## Sn substituting for Ga, with H added, near the a-HfO2/a-InGa3Zn2O8 interface, 1.4 Å into the amorphous InGa3Zn2O8 from interface 1
HSE06 results
remark: one site in one model; includes a wider rearrangement of the stack; the passivant doesn't stay bonded at the defect; not checked against measurements
binding energy of H relative to interstitial H at 4.9 Å into the amorphous InGa3Zn2O8, positive for bound, E_F at the a-InGa3Zn2O8 VBM: 0.40 eV
hydrogen binding energy with respect to interstitial H 4.9 Å into amorphous InGa3Zn2O8 (positive = bound), Fermi level at the conduction-band minimum of amorphous InGa3Zn2O8: 0.40 eV